formula, space group, case, theory, average volume per atom [Å³/atom]
Sr₂Ca₂SbBiO, I4mm, "ε_[001] = -2%, uniaxial", BLYP, 29.5
LiNbOsPb, F-43m, -, PBEsol, 16.2